Calculated properties

crystal  space group  theory  result
TiVAl  I4mm  optB88-vdW  N(E) within ~0.2 eV of EF 1.198 states/eV per atom; mean Fermi speed 2.074 10⁵ m/s; spin polarization P close to the Fermi level 13.16 %; maximum atom-resolved spin moment 0.504 Bohr magnetons
Au12Pb3Sb  Fmm2  DFT-r2SCAN  volume per atom 21.0 Å^3/atom